## N-for-O substitution with extra F near the interface of a-SiO2 capping a-InGaZnO4 (model 2), within non-crystalline InGaZnO4, 1.5 Å from interface no. 1
HSE results
remark: one site in one model; an unsure charge correction; includes a wider rearrangement of the stack; its depth differs with its charge; not checked against measurements
binding energy (positive if bound) relative to a free F atom (Fermi level at the VBM of amorphous InGaZnO4): 3.68 eV

## As dangling bond (backed by one As, one Ga and one In) with added F near the interface of Al2O3 on As-terminated In0.5Ga0.5As(001), within In0.5Ga0.5As at 1.3 Å from interface 2, formed by Al2O3 and the lower In0.5Ga0.5As(001) surface terminated by arsenic
r²SCAN results
remark: one site in one model; the site was built around H, so may be tight; a lower structure may be missing; the passivant doesn't stay bonded at the defect; the defect moves or rebonds away from this site; not checked against measurements
binding energy (positive if bound) relative to a free F atom (charge -1 before and after): 4.32 eV
binding energy (positive if bound) relative to a free F atom (Fermi level at the VBM of In0.5Ga0.5As): 4.32 eV
binding energy (positive if bound) relative to a free F atom (Fermi level at mid-gap of In0.5Ga0.5As): 4.37 eV
binding energy (positive if bound) relative to a free F atom (Fermi level at the CBM of In0.5Ga0.5As): 4.46 eV

## V_O with added F near the a-Al2O3/a-InGaZnO4 interface, within non-crystalline InGaZnO4, 6.6 Å from interface no. 2
r²SCAN results
remark: one site in one model; includes a wider rearrangement of the stack; not checked against measurements
binding energy (positive if bound) relative to a free F atom (charge +1 before and after): 5.47 eV

## V_O with added F near the a-HfO2/a-InGaZn4O7 interface, within non-crystalline HfO2, 0.2 Å from interface no. 1
HSE results
remark: one site in one model; the defect moves or rebonds away from this site; a lower structure may be missing; not checked against measurements
binding energy (positive if bound) relative to a free F atom (Fermi level at the VBM of amorphous InGaZn4O7): 0.70 eV
binding energy (positive if bound) relative to a free F atom (Fermi level at mid-gap of amorphous InGaZn4O7): 1.94 eV
binding energy (positive if bound) relative to a free F atom (Fermi level at the CBM of amorphous InGaZn4O7): 3.17 eV

## V_O with added F near the a-Al2O3/a-In3GaZn2O8 interface, within non-crystalline In3GaZn2O8, 0.4 Å from interface no. 1
HISS results
remark: one site in one model; a lower structure may be missing; not checked against measurements
binding energy (positive if bound) relative to a free F atom (Fermi level at the VBM of amorphous In3GaZn2O8): 1.91 eV
binding energy (positive if bound) relative to a free F atom (Fermi level at mid-gap of amorphous In3GaZn2O8): 3.50 eV
binding energy (positive if bound) relative to a free F atom (Fermi level at the CBM of amorphous In3GaZn2O8): 5.10 eV